Simulation summary

r2SCAN+rVV10 gives NiAs-type vanadium phosphide (20-21) (P63/mmc, no. 194) a surface energy of 2.05 J/m².

r2SCAN gives the (01-1) surface of Ba2Ru7O18 (P-1) (remark: may be polar) a surface energy of 1.07 J/m².